Computed values

We ran hybrid DFT (HSE06) on CdHgS2 (space group R3m) and found that its calculated lowest direct band-gap energy E$_{dir}$ is 1.035 eV.